First-principles data

QSGW with the vertex run on Be2SeS (space group Pmn2_1) finished: vertex-corrected QSGW band gap = 4.36 eV, lowest direct QP bandgap (QSGW incl. vertex correction) = 4.39 eV
r2SCAN run on Cs2TiMo3O12 (space group P1) finished: average volume per atom = 21.0 Å^3/atom
r2SCAN run on PtAu3H (space group P3m1) finished: average volume per atom = 14.7 Å^3/atom
r2SCAN+U run on NbMoO4 (space group Pbcn) finished: average volume per atom = 11.6 Å^3/atom
HSE06 run on YIrH6 (space group R-3m) finished: computed smallest direct band-gap energy Eg,dir = 3.04 eV
r2SCAN run on YbS2 (space group Pa-3) finished: bulk modulus B = 58 GPa
r2SCAN+rVV10 run on NO2F (space group Aea2) finished: mass density = 1.78 g/cm3, E_hull (compound itself excluded from the hull) = 22 meV/atom, cohesive energy Ec = 3.35 eV atom⁻¹; vs experiment: NO2F (solid): density 1.92 g/cm³
r2SCAN+rVV10 run on Zn2InPS2 (space group P3m1) finished: average volume per atom = 21.6 Å^3/atom
Boltzmann equation in r2SCAN+rVV10, with Sb's mass set to 209 run on Li5SrMgBi2Sb (space group R3m), temperature: 300, mass of: Sb, mass: 209.0 (remark: relaxed again to a volume 9% larger than its try's) finished: relative coherence contribution to the lattice thermal conductivity at 300 K (BTE, r2SCAN, one element's mass changed) = 11.57 %, Γ_4ph/Γ_total of heat-carrying phonons at 300 K (r2SCAN, BTE, mass of one element changed) = 21.5 %, Λ50 at 300 K (phonon BTE, r2SCAN, mass of one element changed) = 29.5 nm, κL along a at 300 K (BTE, r2SCAN, one element's mass modified) = 1.93 W/m-K, r2SCAN lattice thermal conductivity κ_lat in the b direction at 300 K from the Boltzmann transport equation with one element's mass altered = 1.93 W/m-K, c-axis lattice thermal conductivity at 300 K from the Boltzmann transport equation in r2SCAN with the atomic mass of one element altered = 1.33 W/m-K
HSE06 run on InSbS3 (space group P2_1/m) finished: computed Eg = 2.14 eV
r2SCAN+rVV10 run on RbCuTeS3 (space group P213) finished: average volume per atom = 29.9 Å^3/atom
r2SCAN run on (110)-oriented Pd3CuZn5 surface (space group I4mm) finished: γ_surf = 1.19 J/m²
r2SCAN run on C40 TaGe2 finished: heat of formation = -0.20 eV atom⁻¹
r2SCAN run on AcCd2Al2 (space group I4/mmm) finished: average volume per atom = 24.2 Å^3/atom
r2SCAN run on Ba2Ge (space group Pnma) finished: computed Eg = 0.19 eV
r2SCAN+rVV10 run on InTeI (space group P3m1) finished: net magnetization = 0.00 μ_B/atom